We ran DFT-HSE06 on CdHgAs2P2 in C222 (2 + 2 superlattice) and found that its calculated bandgap energy is 0.5 eV. When Pb3SnS2Te2 in Cm is calculated with DFT-PBEsol, the calculated bandgap energy is 0.3 eV.